Calculated properties

GdF3 (P63/m), temperature: 1200 / PET-OMat / spread in axial thermal expansivity (largest minus smallest) from 300 to 1200 K, by molecular dynamics with a foundation-model potential 11.2 ×10⁻⁶ K⁻¹